Calculated properties

crystal; space group; case; experiment; functional; remark; work function [eV]
bcc Fe; Im-3m; (111) surface, 6.5 Å film; work function 4.81 eV (bcc, single crystal, (111) face, photoemission); PBEsol; -; 4.01
Sc2Al; -; film, in (11-20) orientation,, ca. 7 Å thick, outermost scandium exchanged for calcium; -; PBE; -; 3.20
RuFe; -; film, in (110) orientation,, ca. 8 Å thick, outermost ruthenium exchanged for rhodium; -; LDA; -; 4.91
SnCuO2; P4mm; isolated sheet, N = 2 layers; -; r²SCAN+D3(BJ)-ATM; doubtful; 5.42